Simulation summary

When VInAsF6 [P3] is calculated with HSE, the lowest zone-center optical phonon frequency (negative if imaginary) is 78.32 cm-1.
When CdZnSi2P4 [I-4] is calculated with r²SCAN, the lowest zone-center optical phonon frequency (negative if imaginary) is 85.72 cm-1, the lattice thermal conductivity at 300 K, averaged over x, y and z is 15.61 W m⁻¹ K⁻¹, the 300 K lattice thermal conductivity (LTC) transverse to the c axis is 15.72 W m⁻¹ K⁻¹, the c-axis component of the lattice thermal conductivity tensor at 300 K is 15.37 W m⁻¹ K⁻¹ and the orientation-averaged phonon thermal conductivity at 300 K for isotopically pure material is 16.16 W m⁻¹ K⁻¹.
We ran r2SCAN+rVV10 on Rh₄S₃OCl₄ [P3m1, #156] and found that its lowest zone-center optical phonon frequency (negative if imaginary) is 132.1 cm-1.
We ran r²SCAN on CoAg4Sn [C2/m] and found that its lowest zone-center optical phonon frequency (negative if imaginary) is 63.04 cm-1.
When TaMo8 [I4/mmm] is calculated with HSE, the lowest zone-center optical phonon frequency (negative if imaginary) is 131.2 cm-1.
We ran GFN1-xTB (tight binding) on δ′-dititanium nitride (biaxial ε∥ = +2%, (001) plane) and found that its lowest zone-center optical phonon frequency (negative if imaginary) is 182.7 cm-1.
When LiCo₂P₂ [I4/mmm, #139] (using the MgCo₂P₂ cell parameters) is calculated with GGA-PBEsol, the lowest zone-center optical phonon frequency (negative if imaginary) is 219.6 cm-1.
When Pt5Al3 [Cmmm] is calculated with PET-OMat-S (machine-learned potential), the lowest zone-center optical phonon frequency (negative if imaginary) is 37.36 cm-1.
When LaZnAs [P6₃/mmc, #194] is calculated with r²SCAN, the lowest zone-center optical phonon frequency (negative if imaginary) is -38.01 cm-1.
When KNaTiF6 [P312] (+3% biaxial strain in the (10-10) plane, other dimensions held) is calculated with GGA-PBEsol, the lowest zone-center optical phonon frequency (negative if imaginary) is 69.19 cm-1, the average high-frequency dielectric constant is 1.971 and the polarization-averaged long-wavelength refractive index is 1.404.
When RbCd₂BO₃BrCl [R3, #146] is calculated with Hartree-Fock, the lowest zone-center optical phonon frequency (negative if imaginary) is 27.60 cm-1.
When carbon subsulfide (C₃S₂) [Cmce, #64] (at 0.5 GPa) is calculated with DFT-LDA (remark: doubtful: it relaxed to a cell whose proportions differ from the given one's by over 8%), the lowest zone-center optical phonon frequency (negative if imaginary) is 42.91 cm-1.
When 1T-silicon ditelluride [P-3m1, #164] (biaxial ε∥ = +2.4%, (0001) plane) is calculated with rVV10, the lowest zone-center optical phonon frequency (negative if imaginary) is 76.33 cm-1.
We ran GGA-PBEsol on TaNbSi₂C₄ [P3m1, #156] and found that its lowest zone-center optical phonon frequency (negative if imaginary) is 58.54 cm-1, its phonon resistivity ρph perpendicular to c at T = 300 K is 120.3 uOhm cm, its phonon-limited resistivity along the c axis at 300 K is 90.40 uOhm cm, its λ is 0.961 and its 300 K electron mean free path is 2.416 nm.
We ran GGA-PBEsol on Sr₂SSe [R3m, #160] and found that its lowest zone-center optical phonon frequency (negative if imaginary) is 94.89 cm-1, its lattice thermal conductivity at 300 K, averaged over x, y and z is 4.609 W m⁻¹ K⁻¹, its 300 K lattice thermal conductivity (LTC) transverse to the c axis is 4.804 W m⁻¹ K⁻¹, its c-axis component of the lattice thermal conductivity tensor at 300 K is 4.220 W m⁻¹ K⁻¹ and its orientation-averaged phonon thermal conductivity at 300 K for isotopically pure material is 4.688 W m⁻¹ K⁻¹.
We ran HSE06+D3(BJ) on ZrCl₃Br [Pmn2₁, #31] and found that its lowest zone-center optical phonon frequency (negative if imaginary) is 35.20 cm-1.
When Ta8Ni3C [P422] is calculated with GGA-PBEsol, the lowest zone-center optical phonon frequency (negative if imaginary) is -187.9 cm-1.
We ran DFT-LDA on PbSr₃S₄ [P4/mmm, #123] and found that its lowest zone-center optical phonon frequency (negative if imaginary) is 44.24 cm-1.
When trichromium silicide (Cr₃Si) [Fm-3m, #225] (uniaxial strain ε = +0.8% along [001]) is calculated with GGA-PBEsol, the lowest zone-center optical phonon frequency (negative if imaginary) is 182.7 cm-1.
When Nb₃Mo₂ [I4/mmm, #139] is calculated with HSE, the lowest zone-center optical phonon frequency (negative if imaginary) is 63.63 cm-1.
We ran GGA-PBEsol on Mo₂Ag₂Cu [I4mm, #107] (at 12 GPa) and found that its lowest zone-center optical phonon frequency (negative if imaginary) is 93.76 cm-1.
When KH₂I [P2₁/m, #11] is calculated with HSE06+D3, the lowest zone-center optical phonon frequency (negative if imaginary) is -177.4 cm-1.
When aluminum arsenate (AlAsO₄) [I4₁md, #109] is calculated with GGA-PBEsol, the lowest zone-center optical phonon frequency (negative if imaginary) is 153.8 cm-1, the lattice thermal conductivity at 300 K, averaged over x, y and z is 26.34 W m⁻¹ K⁻¹, the 300 K lattice thermal conductivity (LTC) transverse to the c axis is 24.59 W m⁻¹ K⁻¹, the c-axis component of the lattice thermal conductivity tensor at 300 K is 29.84 W m⁻¹ K⁻¹ and the orientation-averaged phonon thermal conductivity at 300 K for isotopically pure material is 26.37 W m⁻¹ K⁻¹.
We ran r2SCAN+rVV10 on AlSnTe₃ [P-31m, #162] and found that its lowest zone-center optical phonon frequency (negative if imaginary) is 31.90 cm-1.